Computed values

## interstitially incorporated Sn in amorphous TiN, relaxed from the largest voids, mean over sites
RPBE on r2SCAN geometries results
remark: the same calculation in r2SCAN missed its lab check; a learned potential made the glass; the glass settled further at some sites; single hops understate the barrier to diffusion
single-hop diffusion barrier, easiest hop: 2.27 eV

## MoO2(acac)2 adsorbed on Mo(110) precovered with 5.7 CH3 per nm², 1.75 nm² cell, acac: acetylacetonate
optB88-vdW//rev-vdW-DF2 results
remark: the same calculation in rev-vdW-DF2 missed its lab check on clean surfaces
E_ads (negative if bound): -4.15 eV

## zircon-type ZrSiO₄, Hᵢ–V_{O}, charge -2, spin 1/2, about C1 symmetry, nucleus: O with 1 Si at 1.72 Å and 2 Zr at 2.11 to 2.23 Å, 3.81 Å from the atom with the most spin
DD-PBE0 on HSE06 geometries results
remark: the sign means little, as η is near 1
¹⁷O nuclear quadrupole coupling e²Qq/h: -2.73 MHz

## solid Fe(C5H4SiMe3)2 (C5H4SiMe3 has SMILES C[Si](C)(C)c1cc[cH-]c1), molecular crystal, space group P21/c, 2 formula units per primitive cell
r2SCAN+rVV10//rev-vdW-DF2 results
remark: the same calculation in rev-vdW-DF2 missed its lab check on differences between like compounds; melting and decomposition are ignored
decimal logarithm of the saturated vapour pressure in Pa at 25 °C: -2.0
decimal logarithm of the saturated vapour pressure in Pa at 50 °C: -0.5
decimal logarithm of the saturated vapour pressure in Pa at 100 °C: 2.0
decimal logarithm of the saturated vapour pressure in Pa at 150 °C: 3.8
sublimation temperature at 1 Torr vapor pressure: 377 K

## amorphous SiBCN with 8 at.% H (Si₂₈B₂₄N₅₄C₈H₁₀ model), reaction B-C + CH3OH → B-OCH3 + H-C of one molecule with one B-C bond, at one 1.64 Å bond picked for a low transition state, with the attacked B bonded to 1 N and 2 C, and the leaving C to 2 B and 2 Si at angles of 91°, 117° and 121° to the bond
r2SCAN+rVV10 results
remark: this method missed its lab check on reaction energies; the glass is a bond-switching model; this glass's gap and easiest reactions may be those of defects; the molecule splits at another bond first
change in Gibbs free energy on reaction at 1 bar per gaseous species and 25 °C: -1.38 eV
change in Gibbs free energy on reaction at 1 bar per gaseous species and 400 °C: -0.61 eV
change in Gibbs free energy on reaction at 1 bar per gaseous species and 900 °C: 0.37 eV

## reaction Cu(CH3CH(CH2)CH3)* → Cu(CH3C(CH2)CH3)* + H* on Al/Cu-terminated η2-CuAl(001) (axes b < c < a)
r2SCAN+rVV10//rev-vdW-DF2 results
remark: this method puts whole depositions too far uphill
ΔE_rxn (species adsorbed separately): 0.49 eV

## adsorbate-free Ru(0001), band of the symmetric Mo-Cl stretch of Cl bonded to Mo and Ru (one mode per cell) at the reacting site after the step MoCl3* → MoCl2* + Cl* (earlier: MoCl5 dissociates at its bond to Cl, then the fragment gives Cl to the face), 1.0 nm² cell
rev-vdW-DF2 results
remark: not checked against measurements; other bonds also changed, which the equation doesn't show; the product may have lower forms
infrared intensity per cell for polarization perpendicular to the surface: 2.0 km/mol

## rutile TiO2 [P42/mnm], Y on Ti's site, charge 0, spin 1/2, about C1 symmetry, nucleus: O with 3 Ti at 2.11 to 2.17 Å, with the most spin
HSE06 results
smallest-magnitude principal value of the ¹⁷O hyperfine tensor: 78.4 MHz
principal component of A(¹⁷O) with the second-largest magnitude: 79.0 MHz
¹⁷O HFC principal value A_ii (greatest in magnitude): -311 MHz
core contribution to the ¹⁷O Fermi contact term: 112 MHz

## In_Hf point defect close to the interface of amorphous HfO₂ on amorphous In₃GaZn₂O₈, 5.6 Å into the amorphous HfO2 from interface 2, at a site bonded to 6 O
HISS results
remark: one site in one model; involves a charge at which the stack's own anions bond to each other; the same calculation in HSE06 missed its lab check
Hubbard U of the defect level, U_eff, with q = 0 as the middle charge state: -0.24 eV

## HfO₂ in the tetragonal P42/nmc structure with Sc replacing 12.5% of the cations, charge-balanced by vacancies on 3.12% of the O sites, clamped to the polar phase's (001) plane at 0% biaxial strain, in its own lowest orientation, one quasi-random Hf28Sc4O62 cell
LDA results
remark: not checked against measurements; the tetragonal cell is distorted, and is tetragonal only on average
average high-frequency dielectric constant ε_∞: 5.08

## (Ca, Ti)-codoped w-AlN with Ca on 8.33% and Ti on 8.33% of cation sites, (0001) film at -3% biaxial strain, one quasi-random Al40Ca4Ti4N48 cell, lowest unconstrained path found for polarization reversal in 48 formula units
HSE06 on r2SCAN+rVV10 geometries results
remark: not checked against measurements
switching barrier E_b: 84.4 meV per formula unit

## unsupported 2-cation-layer (001) slab cleaved from ferroelectric o-ZrO₂ (Pca21), polar axis c, 1×2 cell, with 1 × (O²⁻ added on the positive face and O²⁻ taken off on the negative face) per 53 Å² cell, faces named by its polarization as cut
PBEsol on r2SCAN+rVV10 geometries results
remark: not checked against measurements; the film left that phase as it relaxed, and what it became depends on the search; rough, as the bare film leaves this phase
reaction energy per pair of charges placed on the surfaces, relative to the clean slab (negative if favourable): -1.301 eV

## BPSG with an atomic ratio B:P:Si = 3:2:14 (modeled as Si₂₈B₆P₄O₇₅), reaction B-O + H2S → B-SH + H-O of one molecule with one B-O bond, at one 1.36 Å bond picked for a low product, with the attacked B bonded to 3 O, and the leaving O to 1 B and 1 Si at an angle of 149° to the bond
r2SCAN+rVV10 results
remark: the glass is a bond-switching model; other bonds change too
zero-point vibrational energy correction to the reaction energy (isolated molecule and bare glass as reactants): 0.15 eV

## amorphous-phase Ga₂O₃, Ga atom (bonded to 5 O; 3.42 Å from the defect) at interstitial H (charge -1; as a hydroxyl; nearest metals Ga at 2.4 Å, Ga at 2.4 Å, Ga at 2.9 Å, Ga at 3.3 Å and Ga at 3.4 Å)
LAK on r2SCAN geometries results
remark: such values missed their lab check; a learned potential made the glass; metals trap two of the electrons; includes a lasting rearrangement of the glass; the sign means little, as η is near 1
⁷¹Ga quadrupole coupling C_Q (eQV_zz/h): 17.6 MHz

## the reactant complex of the gas-phase protolysis Ta(CH3O)3Cl2 + CH3OH → Ta(CH3O)4Cl + HCl, singlet
r2SCAN-D4//ωB97X-D3(BJ) results
remark: not checked against measurements
enthalpy at 298 K with respect to the infinitely separated reactants: -75.4 kJ mol⁻¹

## RuSi [Pm-3m], in compression along [111], other stresses relaxed
r2SCAN results
remark: past the first instability in r2SCAN
relative volume change at 12% compressive strain: -4.1 %
relative volume change at 14% compressive strain: -5.0 %
relative volume change at 16% compressive strain: -6.0 %
relative volume change at 18% compressive strain: -7.0 %
relative volume change at 20% compressive strain: -7.9 %
relative volume change at 22% compressive strain: -8.8 %

## reaction [Ru(C₃H₄N₂)(H₂O)₅]²⁺ + C₃H₄N₂ ⇌ [Ru(C₃H₄N₂)₂(H₂O)₄]²⁺ + H₂O in aqueous solution, ligand, in any protonation state: imidazole
ωB97M-V/SMD//B3LYP-D4 with 12 explicit outer waters results
remark: this method missed its lab check; the method's mean absolute error on like measurements is 2.5 log units
base-10 logarithm of the binding constant K at 25 °C: 7.9
Δ_rG⦵(25 °C): -45.3 kJ mol⁻¹

## hydroxylated monoclinic HfO2(001), with 7.6 bridging OH per nm², C atom (in C11H24N3Zr; bonded to H, 2 C and Zr) of reacted ZrCp(NMe2)3 (turned into C11H24N3Zr (with H from the slab, on Hf and O)), coverage 0.95 per nm²
r2SCAN on r2SCAN+rVV10 geometries results
remark: other products may be lower
Bader effective charge of carbon in the ground state: -0.33 e
atoms-in-molecules (AIM) charge on C with the core vacancy present and its charge counted: -1.30 e
change in adsorbate Bader electron population from the ground state to the core-hole state (overestimates electron transfer): 0.15

## Q³ α-cristobalite SiO₂(101) surface (4.9 SiOH nm⁻²), band of the bend of OH bonded to Hf (mixed with the torsion of OH bonded to Si; one mode per cell) at the reacting site before the step O-HfCl2(OH)* + H2O → O-HfCl(OH)2* + HCl (earlier: HfCl4 binds at O-H and loses Cl as HCl, then H2O replaces the grafted group's Cl with OH, releasing HCl), 1.6 nm² cell
PBEsol results
remark: not checked against measurements
infrared intensity per cell for polarization perpendicular to the surface: 22 km/mol

## β-silicon nitride, Fe_{Si} defect, in its lowest form at each charge
r2SCAN results
remark: the supercell may bias an open shell's anisotropy; not checked against measurements
∂E^f/∂ε_biax, (001) plane, tensile ε > 0, q = -1, E_F = VBM: -167 meV/%
strain derivative of the defect formation energy for uniaxial stress along [100] (tensile strain positive), charge state -1, E_F at the VBM, minimum over defect orientations: -72 meV/%
upper limit over orientations of the formation energy vs. tensile strain slope, uniaxial stress along [100], charge -1, Fermi energy at the valence band edge: -20 meV/%

## gaseous Mg(allyl)2, name: bis(allyl)magnesium
binary-encounter-Bethe (BEB) theory on G0W0 levels//ωB97X-D3(BJ) results
remark: not checked against measurements
Maxwellian-averaged ionization rate coefficient at an electron temperature of 2 eV: 1.3e-15 m³/s
Maxwellian-averaged ionization rate coefficient at an electron temperature of 3 eV: 7.1e-15 m³/s
Maxwellian-averaged ionization rate coefficient at an electron temperature of 5 eV: 3.6e-14 m³/s
Maxwellian-averaged ionization rate coefficient at an electron temperature of 10 eV: 1.6e-13 m³/s

## α-Al2O3 [R-3c], Ca on Al's site next to Ga on Al's site, charge 0, spin 1/2, about C1 symmetry
DD-PBE0 on HSE06 geometries results
sum of Al atomic spin populations: -0.01 electrons
sum of Ca atomic spin populations: 0.01 electrons
sum of Ga atomic spin populations: -0.01 electrons
sum of O atomic spin populations: 1.01 electrons

## c-indium(III) oxide, Ir_{In} defect, S6-symmetric In site, charge +1, 1 unpaired electron, no free-carrier scattering, 1e20 defects/cm³
HSE06 (partly with r2SCAN force constants) + T-matrix and Boltzmann transport results
remark: the same calculation in r2SCAN missed its lab check on dopants that give free carriers; leaves out scattering by the defect's spin or reorientation
average defect scattering rate of 0.5 THz phonons from mass contrast alone: 0.0069 ns⁻¹
average defect scattering rate of 1 THz phonons from mass contrast alone: 0.12 ns⁻¹
average defect scattering rate of 1.5 THz phonons from mass contrast alone: 0.80 ns⁻¹
average defect scattering rate of 2 THz phonons from mass contrast alone: 4.3 ns⁻¹
average defect scattering rate of 3 THz phonons from mass contrast alone: 35 ns⁻¹
average defect scattering rate of 4 THz phonons from mass contrast alone: 25 ns⁻¹

## H interstitial near the amorphous HfO₂/amorphous In₂O₃ interface, 3.2 Å into the amorphous In2O3 from interface 1, bonded to 1 O at charge +1, bonded to 1 In at charge -1, Fermi level at the VBM of amorphous In2O3, against H2 molecules
HSE06 results
remark: one site in one model; not converged with the cell's size; not checked against measurements
formation energy (q = -1): 3.81 eV

## Ni(111) with a terrace Br coverage of 1.2 nm⁻², etch step *Ni + *Br → NiBr(g) (the Ni is an adatom, and takes Br from the terrace), 0.83 nm² cell
r2SCAN+rVV10 results
remark: not checked against measurements; the open-shell product is less sure
highest overall barrier between any state and a later state, with the desorption step counted: 3.69 eV

## 3C-silicon carbide [F4̄3m, #216], F_{C} defect, net spin 0 μB at charge +3 and 1 μB at charge +2
r2SCAN results
remark: such values missed their lab check
PL FWHM (0 K, electron capture, initial charge +3): 0.27 eV
free-to-bound emission linewidth at 0 K (hole capture in charge state +2): 0.29 eV

## amorphous InZnO_x (In/Zn = 2/1), O atom (bonded to 3 In and 1 Zn at 1.98 to 2.30 Å) (the lower in coupling of 2 such), defect-free, quenched sample 6
HSE06 on r2SCAN geometries results
remark: such values missed their lab check; a learned potential made the glass
¹⁷O NMR quadrupolar coupling parameter C_Q: 1.62 MHz

## cobalt monosilicide [P2₁3, #198], N bound to the Si vacancy
RPBE on rescaled r2SCAN geometries results
remark: not checked against measurements
base-10 logarithm of the number of vacancies per host atom needed to bind half of the nitrogen atoms at 100 °C: -22.5
base-10 logarithm of the number of vacancies per host atom needed to bind half of the nitrogen atoms at 400 °C: -12.5
base-10 logarithm of the number of vacancies per host atom needed to bind half of the nitrogen atoms at 800 °C: -7.9

## short-circuited metal-ferroelectric-metal capacitor with (001)-oriented Pca21 Hf₀.₅Zr₀.₅O₂ and RuAl(110) electrodes, 8 cation planes thick, ordered alloy, CsCl-type RuAl strained to fit the film, abrupt single-domain model, polarization counted from cubic fluorite, with 1 O added for each outermost cation at its top interface, polarized toward the top interface
RPBE on r2SCAN+rVV10 geometries results
remark: not checked against measurements
top-interface n-type SBH change from its stoichiometric value: -0.13 eV

## monoclinic (P21/c) Hf0.25Zr0.75O2 with Ba on 3.12% of the cation sites and compensating vacancies on 1.56% of the O sites, stress-free, one quasi-random Zr24Hf7BaO63 cell
r2SCAN+rVV10 results
remark: not checked against measurements
total energy relative to the ferroelectric orthorhombic phase (Pca21): -21.7 meV per formula unit

## atomic oxygen occupying a subsurface interstice of the stepped Ir(211) facet, the most weakly bound atom of an adsorbed layer of 15.1 O atoms/nm² (11 per cell), with the others left on the surface, most stable site up to 2.15 Å deep
RPBE on rescaled rev-vdW-DF2 geometries results
remark: the same calculation in rev-vdW-DF2 missed its lab check on pure metals
ΔE relative to on-surface O: -0.03 eV

## amorphous In-Ga oxide (In:Ga = 1:1), O atom (bonded to 1 In and 3 Ga at 1.97 to 2.28 Å), defect-free, quenched sample 6
HSE06 on r2SCAN geometries results
remark: such values missed their lab check; a learned potential made the glass
¹⁷O NMR quadrupolar coupling parameter C_Q: 3.88 MHz